We ran r2SCAN+SOC on Cd2Zn4S2Te3Se (C2) (remark: doubtful: it includes the strain energy of another functional's geometry) and found that its enthalpy of mixing ΔH_mix from the C222 end members CdZn2STe2 and CdZn2SSe2 is 8.923 meV per atom.